Simulation summary

[LDA] CsPb2F5 [I4/mmm, No. 139]: hole effective mass mh* harmonically averaged over directions = 0.834 m_0, elastic stiffness coefficient c11 = 107.9 GPa, elastic stiffness coefficient c12 = 61.44 GPa, elastic stiffness coefficient c13 = 12.18 GPa, elastic stiffness coefficient c33 = 52.51 GPa
[r2SCAN] Ta2O5 [Pbam, No. 55], uniaxial [100] strain of +2% (remark: doubtful): hole effective mass mh* harmonically averaged over directions = 5.026 m_0
[r2SCAN+D3(BJ)] Bi2Sb2S3Te3 [P2/m, No. 10] (remark: doubtful: the gap is so narrow that the bands may be inverted): hole effective mass mh* harmonically averaged over directions = 0.167 m_0
[HSE06] Pb5HgS6 [C2/m, No. 12], (001) plane strained biaxially by -0.8% (remark: doubtful): hole effective mass mh* harmonically averaged over directions = 0.243 m_0
[rVV10] C28H16N2 [C2/c, No. 15], +2.4% [010]/[001] shear strain (remark: doubtful: the cell isn't fully relaxed): hole effective mass mh* harmonically averaged over directions = 4.287 m_0, E_strain = 0.024 meV/atom, shearing stress = 0.040 GPa
[AK13] BaPb2Te2Se [Immm], on the lattice of SrPb2Te2Se (remark: doubtful): hole effective mass mh* harmonically averaged over directions = 0.315 m_0
[HISS] C10H8N6 [P21], at 1 GPa (remark: doubtful): hole effective mass mh* harmonically averaged over directions = 8.996 m_0
[r2SCAN] pyrite PtN2, (001) plane strained biaxially by -0.8% (remark: doubtful): hole effective mass mh* harmonically averaged over directions = 0.266 m_0
[vdW-DF-C09] AgAsF4 [P4/mmm, No. 123] (remark: doubtful): hole effective mass mh* harmonically averaged over directions = 5.438 m_0
[WC] TiSn3S7Se [R3m, No. 160], uniaxial [0001] strain of -1%: hole effective mass mh* harmonically averaged over directions = 0.832 m_0
[HSE06+D3] CSe2 [P42/mnm, No. 136], at a pressure of 3 GPa (remark: doubtful): hole effective mass mh* harmonically averaged over directions = 0.538 m_0
[PBEsol] ordered Cd0.625Hg0.375S [P3m1, No. 156], (11-20) plane strained biaxially by -0.8% (remark: doubtful: the gap is so narrow that the bands may be inverted): hole effective mass mh* harmonically averaged over directions = 0.161 m_0
[LDA] SiSe2 [P-3m1] (remark: doubtful: the gap is so narrow that the bands may be inverted): hole effective mass mh* harmonically averaged over directions = 0.341 m_0
[LAK] SrTiO3 [I4/m], +2% biaxial strain in the (001) plane: hole effective mass mh* harmonically averaged over directions = 2.309 m_0
[r2SCAN] YBO2Se [Cmc21, No. 36], uniaxial [010] strain of +2.4% (remark: doubtful): hole effective mass mh* harmonically averaged over directions = 0.724 m_0
[r2SCAN+D3(BJ)] Sn3SiS4Se4 [P2/m], on the lattice of Sn3GeS4Se4: hole effective mass mh* harmonically averaged over directions = 0.949 m_0